Formula; Space group; Case; Functional; Remark; Result; experiment
Ga3AsSb2(100) surface; I-4m2; 4.2 Å film; rSCAN; -; ionization potential 5.04 eV; -
AlScIn2As4(11-20) surface; P3m1; 8.4 Å film; DFT (PBEsol); -; electron affinity 3.99 eV; -
Zr3HfO8; I-42m; -; DFT (PBEsol); doubtful; "mean distance to the nearest neighbour 2.066 Å; mean distance from Hf to its 4 nearest neighbours 2.081 Å"; -
Al6Cu2Ru; Cmmm; Pb(Al) defect (next to 2 Cu and 2 Ru), 8.33% Pb; LAK; -; density of states within about 0.4 eV of the Fermi level 0.425 states/eV per atom; -
Ba3NBi; P63/mmc; (10-10) surface, 6.7 Å film; DFT (PBE); -; "mean distance to the nearest neighbour 2.884 Å; distance between the film's outermost nuclei 3.993 Å; shortest distance between two atoms 2.622 Å"; -
rock-salt SrO; Fm-3m; (110) surface, 7.2 Å film; r2SCAN meta-GGA; -; electron affinity 0.97 eV; SrO (Fm-3m): electron affinity 1 eV
WNbS4; P-6m2; neutral W(i) defect, 24-atom cell; GFN1-xTB (tight binding); -; density of states within about 0.4 eV of the Fermi level 0.431 states/eV per atom; -
Mo2W2Se3Te5; P3m1; Sb(Te) defect (site 4 of 5), 1 in 15; DFT (PBE); -; "calculated widest gap near the Fermi level 0.277 eV; calculated gap between filled and empty levels 0.000 eV"; -
Al2CuMg; Cmcm; -; DFT (PBEsol); -; density of states within about 0.4 eV of the Fermi level 0.272 states/eV per atom; -
AlV2O4; Imma; Ti(V) defect (6-fold site), 1 in 8; r2SCAN meta-GGA; -; substitution energy -0.73 eV; -
Cs3Rb2Ca2As3; Imm2; -; DFT (PBE); -; bulk modulus 17 GPa; -
Mo2NbTaSe8; Pmm2; -; GFN1-xTB (tight binding); doubtful: it relaxed to a cell whose proportions differ from the given one's by over 8%; "density of states within about 0.4 eV of the Fermi level 0.481 states/eV per atom; highest zone-centre vibration of the computed cell 284.2 cm⁻¹"; -